DFT results

At the revPBE level, the (11-20) surface of CoPdNi in P3m1 (3.9 Å film) shows a work function of 4.06 eV.